[r2SCAN] ZnRh3Y2 (P63/mmc): average Bader volume of Y = 15.0 Å^3, average Bader volume of Rh = 20.8 Å^3, average Bader volume of Zn = 13.7 Å^3
[r2SCAN] Pt2TiGa (Pmmn): NN Pt–Ga separation = 2.71 Å, NN Pt–Ti separation = 2.71 Å
[r²SCAN+rVV10] Bi4GeTe6S (P-3m1): electron occupation of the 5s subshell per tellurium atom = 1.9, occupied Te 5s band centre relative to the VBM = -10.85 eV, electron occupation of the 5p subshell per tellurium atom = 4.3, occupied Te 5p band centre relative to the VBM = -2.36 eV, electron occupation of the 3p subshell per sulfur atom = 4.7, occupied S 3p band centre relative to the VBM = -2.84 eV
[r²SCAN+U] K2AgFeF6 (R-3): energy offset ΔE to the next same-spin valence band = 0.18 eV